r2SCAN+rVV10 on rescaled r2SCAN geometries predicts that one P atom captured by the O monovacancy in ruthenium(IV) oxide (RuO2) [No. 136] (remark: not checked against measurements; run without spin, though r2SCAN would give the crystal moments) has a log₁₀ c_v for 50% P trapping at 100 °C (c_v in vacancies per host atom) of -29.6, a log₁₀ c_v for 50% P trapping at 400 °C (c_v in vacancies per host atom) of -16.5 and a log₁₀ c_v for 50% P trapping at 800 °C (c_v in vacancies per host atom) of -10.5.
PBEsol on rescaled r2SCAN geometries gives one P atom captured by the Ni monovacancy in trinickel aluminide (Ni3Al) [No. 221] (remark: not checked against measurements; run without spin, though r2SCAN would give the crystal moments) a log₁₀ c_v for 50% P trapping at 100 °C (c_v in vacancies per host atom) of -43.6, a log₁₀ c_v for 50% P trapping at 400 °C (c_v in vacancies per host atom) of -24.8 and a log₁₀ c_v for 50% P trapping at 800 °C (c_v in vacancies per host atom) of -16.1.